DFT results

DFT (PBEsol) gives Zr₂Fe (I4/mcm, tetragonal) a DOS near EF (about ±0.4 eV) of 1.085 states/eV per atom.